| formula | space group | case | method | remark | specific surface energy [J/m^2] | measured |
|---|---|---|---|---|---|---|
| GdRbSe₂ | R3̄m, rhombohedral | (112̄0) surface plane, 8.4 Å film | MACE-MPA-0 (machine-learned potential) | - | 0.54 | - |
| KAlF4 | I-4m2 | (100) surface, 7.3 Å film | DFT-LDA | doubtful: it includes the strain energy of another functional's geometry | 0.23 | - |
| MoWTa | Fmm2, orthorhombic | (100) surface plane, 6.4 Å film | EAM (force field) | - | 2.62 | - |
| tetragonal tungstia | P4/ncc, tetragonal | (100) surface plane, 10.5 Å film | DFT-LDA | doubtful: it includes the strain energy of another functional's geometry | 1.18 | - |
| alpha-quartz germanium(IV) oxide | P3₂21, trigonal | (0001) surface plane, 7.6 Å film | PET-OMat-S (machine-learned potential) | - | 0.84 | - |
| strontium boride (SrB₆) | Pm3̄m, cubic | (110) surface plane, 5.9 Å film | SCAN | doubtful: it includes the strain energy of another functional's geometry | 3.01 | - |
| LiMg2 | P-3m1 | (10-10) surface, 10.9 Å film | DFT (PBE) | doubtful: it includes the strain energy of another functional's geometry | 0.68 | - |
| CuNaSe | P4/nmm, tetragonal | (100) surface plane, 8.1 Å film | DFT (r2SCAN) | - | 0.46 | - |
| ditantalum pentoxide (Ta₂O₅) | Pmmn, orthorhombic | (010) surface plane, 6.5 Å film | DFT (PBE) | doubtful: it includes the strain energy of another functional's geometry | 0.56 | - |
| GaAl2As2P | P3m1 | (11-20) surface, 7.9 Å film | PBEsol+D3(BJ) | doubtful: it includes the strain energy of another functional's geometry | 1.07 | - |
| PbCoMn | P6₃/mmc, hexagonal | (112̄0) surface plane, 4.5 Å film | PET-OMat-S (machine-learned potential) | - | 0.48 | - |
| KCaCO3F | P-6m2 | (11-20) surface, 10.3 Å film | PET-OMAD-S+D3(BJ) (machine-learned potential) | - | 0.67 | - |
| CoMnB₄ | Pmm2, orthorhombic | (110) surface plane, 7.1 Å film | DFT (PBEsol) | doubtful | 2.66 | - |
| Ni₃Pt | C2/c, monoclinic | (001) surface plane, 7.3 Å film | DFT-LDA | doubtful: it includes the strain energy of another functional's geometry | 2.84 | - |
| gold (Au) | - | (110) surface plane, 13.0 Å film | DFT (PBEsol) | - | 1.22 | Au (fcc, Fm-3m): mean surface energy = 1.4 J/m² (solid surface tension) |
| Zn₅SSe₂Te₂ | R3m, rhombohedral | (112̄0) surface plane, 4.1 Å film | DFT-LDA | doubtful: it includes the strain energy of another functional's geometry | 0.35 | - |